First-principles data

Crystal & Space group & Case & Method & Result \\
\hline
tetragonal Fe$_8$Ni (1 1 0) & #139 & 11.9 Å slab & r2SCAN & work function Φ 4.9 eV \\
tetragonal ordered Rb$_{0.5}$K$_{0.5}$CaSb & #99 & point defect Sr$_{\mathrm{Rb}}$, 1 out of 4 & r2SCAN & substitutional energy 0.5 eV \\